Q: What does TPSS give for the (110) surface of KAuC2 (space group P4/mmm) (9.0 Å film)?
A: The conduction band minimum below the vacuum level is 2.70 eV.

Q: What does rev-vdW-DF2 give for an atomically thin sheet of Zr2SSe3 (space group No. 31) (1-layer-thick film)?
A: The conduction band minimum below the vacuum level is 5.43 eV.

Task: estimate the LDA result for B4CO4(110) (space group No. 82) (8.1-Å-thick slab).
Answer: conduction band minimum below the vacuum level 3.33 eV

Q: What does PBEsol give for orthorhombic KCNS(010) (6.6-Å-thick slab)?
A: The conduction band minimum below the vacuum level is 1.85 eV.